Simulation summary

crystal & symmetry & case & method & remark & result \\
\hline
trigonal BaHfN$_{2}$O$_{8}$ & P-3 & - & HSE06+BSE & - & binding energy of the first direct exciton 1.249 eV; E$_{X}$ (lowest bright state) 5.012 eV; n$_{BSE}$(589 nm) 1.904 \\
trigonal HfNbSnS$_{6}$ & P-31m & - & LDA & doubtful: it includes the strain energy of another functional's geometry & relative energy vs. P312 ordering 9.563 meV atom⁻¹ \\
monoclinic GaAlN$_{2}$ & C2/m & - & r2SCAN+D4 & - & calculated minimum direct energy gap 0.967 eV \\
tetragonal MgNi$_{2}$Ga & P4/mmm & - & MACE-MPA-0 (machine-learned potential) & - & V/N 13.2 Å^3/atom \\
triclinic CH$_{3}$N$_{3}$O$_{2}$Se & P-1 & at 2 GPa & rVV10 & - & lowest zone-center optical phonon frequency (negative if imaginary) 53.85 cm⁻¹ \\
tetragonal Sc$_{3}$Cu$_{4}$ & I4/mmm & - & SevenNet-0 (machine-learned potential) & - & G$_{H}$ 24.46 GPa; Young's modulus E in the Hill approximation 67.80 GPa; elastic stiffness c11 126.7 GPa; elastic stiffness c12 87.65 GPa; elastic stiffness c13 88.28 GPa; elastic stiffness c33 110.6 GPa \\
C4H10Se & P21 & - & optB88-vdW & - & conduction-band effective mass 1.00 m_0 \\
monoclinic Y$_{2}$CoIr$_{2}$Rh & C2/m & - & r²SCAN & - & N(E) within ~0.2 eV of E$_{F}$ 0.802 states/eV per atom \\